crystal & symmetry & system & theory & remark & result \\
\hline
Ni5 Sn1 & R32, no. 155 & AFM stacking of FM (10-10) layers & PBEsol & - & volume 11.8 Å³ per atom \\
Ag1 Zr2 & I4/mmm, no. 139 & - & r2SCAN & - & density of states within about 0.2 eV of the Fermi level 0.550 states/eV per atom; mean Fermi velocity 4.270 10⁵ m/s \\
Mn1 Zn1 Zr2 & P4/mmm, no. 123 & - & N12-SX & - & density of states within about 0.2 eV of the Fermi level 0.561 states/eV per atom; mean Fermi velocity 4.821 10⁵ m/s \\
SnSi7C3Ge5 & R3m & +1.5% shear strain between [1-100] and [11-20] & HSE06 & - & calculated band gap 0.00 eV \\
Ru1 Si1 Zr1 & Pnma, no. 62 & [001] axis strained uniaxially by -2.4% & BEEF-vdW & - & density of states within about 0.4 eV of the Fermi level 0.501 states/eV per atom \\
Ru2 Si4 Ti3 V1 & Amm2, no. 38 & [010] axis strained uniaxially by -1.5% & PBEsol & - & calculated band gap 0.00 eV \\
MgCd2HgS4 & I-42m & +0.8% uniaxial strain along [100] & HSE06 & - & volume 24.9 Å³ per atom \\
V2SSe3 & Pmn21 & - & r2SCAN+rVV10 & - & net magnetic moment 0.36 μB per atom \\
ordered LaCuAl0.5In0.5Ga2 & Pmm2, no. 25 & -0.75% isotropic strain within the (100) plane & WC+SOC & - & density of states within about 0.2 eV of the Fermi level 0.290 states/eV per atom \\
MgIr2CoC & P4/mmm & - & MS-B86bl & - & formation energy -0.01 eV per atom \\
Co2AuCuSn4 & P-3m1 & - & PET-OMat-S (machine-learned potential) & - & elastic constant C44 49.64 GPa; Poisson's ratio (Hill average) 0.330; longitudinal speed of sound in a polycrystal 3.943 km/s; transverse speed of sound in a polycrystal 1.987 km/s; elastic Debye temperature 248.7 K \\
InAsS2 & R-3m & - & AM05 & - & density of states within about 0.2 eV of the Fermi level 0.194 states/eV per atom; mean Fermi velocity 7.820 10⁵ m/s \\
Nb1 Se1 Te1 & P-3m1, no. 164 & - & r2SCAN+D3(BJ) & - & volume 24.5 Å³ per atom \\
Ge2 Ni2 Pt1 W1 & P4mm, no. 99 & - & HSE06 & - & volume 13.5 Å³ per atom \\
In1 Mn1 Pd6 & Cmcm, no. 63 & - & PBEsol & - & formation energy -0.32 eV per atom \\
Au1 Bi2 Pt1 & P-3m1, no. 164 & - & r2SCAN & - & volume 24.5 Å³ per atom \\
LuZr8 & P6/mmm & - & r2SCAN & - & formation energy -0.02 eV per atom \\
Nb2GeSe2 & R-3m & -2.4% uniaxial strain along [1-100] & r2SCAN+D3(BJ) & doubtful: the average over energy may be far from the value at the Fermi level itself, and can even change the other way & density of states within about 0.2 eV of the Fermi level 0.482 states/eV per atom \\
ordered Sn0.5Si6.5Pb & P-42m, no. 111 & - & r2SCAN & - & volume 22.9 Å³ per atom \\
PdCdCu3 & C2/c & - & r2SCAN & - & calculated band gap 0.00 eV \\
Pt7 Ru2 & P-31m, no. 162 & - & SevenNet-0 (machine-learned potential) & - & lowest optical phonon at the zone centre (negative if imaginary) -100.2 cm⁻¹ \\
ordered Hf0.25Zr0.25Ti0.5SSe & C2/m, no. 12 & P = 3 GPa & r2SCAN+D3(BJ) & - & volume 20.7 Å³ per atom \\
Ge1 Lu3 S2 & C2/c, no. 15 & - & r2SCAN & - & mean distance from the Lu site to its 6 nearest neighbours 2.760 Å \\
O3 Pb1 Zn2 & Immm, no. 71 & P = 2.5 GPa & AM05 & - & volume 12.3 Å³ per atom \\